formula  space group  system  functional  remark  hole effective mass (harmonic mean over directions) [m0]
Ge5SiP6  -  2D sheet  GGA-PBEsol  -  0.407
Ti5SiN8  No. 82  +2% strain applied along the [100] axis  GLLB-SC  -  1.488
monoclinic NbAlO4  -  biaxially strained by +4.5% in the (100) plane  LDA  doubtful  3.744
HfPtS4  P2/m  -  GLLB-SC  -  0.570
SrCaPt3O8  R3m  -  GGA-PBEsol  -  2.719
K2CuAs  Cmcm  -  r2SCAN+D3(BJ)  -  1.773
WO2Cl2  Pmc21  -3% uniaxial strain along [100]  r2SCAN+rVV10  doubtful  1.559
spinel Al2CdO4  -  uniaxially strained by +1.6% along [001], zero transverse strain  GLLB-SC  doubtful  0.924